At the PET-OMat-S (machine-learned potential) level, AuPd5Sn6 [P-3m1] shows a formation energy from the elements of -0.45 eV atom⁻¹.

According to r²SCAN, CsAuBr2 [P4/nmm] has a formation energy from the elements of -1.08 eV atom⁻¹.

At the LDA level, MgIr<sub>2</sub>Se<sub>6</sub> [Cmmm] (remark: doubtful: it includes the strain energy of another functional's geometry) shows a formation energy from the elements of -0.20 eV atom⁻¹.

According to LAK, MgZn5Se6 [R32] has a formation energy from the elements of -0.83 eV atom⁻¹.